DFT results

Formula; Theory; Remark; log10 k at 100 °C (high-pressure limit, k in cm³ molecule⁻¹ s⁻¹); log10 k at 200 °C (high-pressure limit, k in cm³ molecule⁻¹ s⁻¹); log10 k at 300 °C (high-pressure limit, k in cm³ molecule⁻¹ s⁻¹); log10 k at 400 °C (high-pressure limit, k in cm³ molecule⁻¹ s⁻¹)
metathesis reaction PtCl2(CO)2 + BH3 → PtHCl(CO)2 + BH2Cl in the gas phase; transition-state theory with Eckart tunneling on PBE0-D3(BJ)//ωB97X-D3(BJ); "not checked against measurements; overstated, as the saddle lies below the reactants"; -10.1; -10.7; -11.1; -11.4
reaction TiF4(g) + Si2Cl6(g) → Ti(SiCl3)F3(g) + SiCl3F(g); transition-state theory with Eckart tunneling on PW6B95-D3(BJ)//ωB97X-D3(BJ); "not checked against measurements; a far lower saddle may exist; another path may be far faster"; -40.0; -34.6; -31.1; -28.6